Computed values

HSE06 on r2SCAN geometries gives SiGe (F-43m) at a substitutional S doping level of 7.3×10²⁰ cm⁻³ (Si-site dopant fraction x = 3.12%) (ordered alloy host, periodically repeated neutral impurities of -43m point symmetry, r2SCAN lattice of the dopant-free host, spin-orbit coupling not included) (remark: not checked against measurements; another form is close in energy, and other methods may prefer it; its carriers are neither clearly free nor bound) a calculated gap between the doped cell's filled and empty bands (at the sampled k-points) of 0.173 eV.
TASK on r2SCAN geometries predicts that GaAs (F-43m) with Ti on 3.12% of the Ga sites (6.9×10²⁰ cm⁻³) (periodic array of neutral dopants, at the undoped r2SCAN lattice, site symmetry -42m, no spin-orbit coupling) (remark: not checked against measurements; another form is close in energy, and other methods may prefer it; other states lie between the host-like edges) has a calculated gap between the doped cell's filled and empty bands (at the sampled k-points) of 0.539 eV.
LAK on r2SCAN+rVV10 geometries predicts that F-substituted 2H-WS$_{2}$ (P63/mmc, 2.08% of S replaced, N_F = 7.7×10²⁰ cm⁻³) (no SOC, bulk layered, periodic neutral dopants at the undoped r2SCAN+rVV10 lattice constants, m site) (remark: not checked against measurements; another form is close in energy, and other methods may prefer it; other states lie between the host-like edges) has a calculated gap between the doped cell's filled and empty bands (at the sampled k-points) of 0.926 eV.
HSE06 on r2SCAN geometries predicts that heavily doped Si (Fd-3m) with Mn substituting for 1.56% of the host atoms (7.7×10²⁰ cm⁻³) (regular array of uncharged dopant atoms, r2SCAN-optimized cell of the undoped host, site point group -43m, spin-orbit effects omitted) (remark: not checked against measurements; a negative gap means that bands overlap) has a calculated gap between the doped cell's filled and empty bands (at the sampled k-points) of -0.383 eV.
HSE06 on r2SCAN geometries predicts that SiGe (F-43m) with S on 3.12% of the Ge sites (7.3×10²⁰ cm⁻³) (ordered alloy, periodic array of neutral dopants, at the undoped r2SCAN lattice, site symmetry -43m, no spin-orbit coupling) (remark: not checked against measurements; another form is close in energy, and other methods may prefer it; its carriers are neither clearly free nor bound) has a calculated gap between the doped cell's filled and empty bands (at the sampled k-points) of 0.044 eV.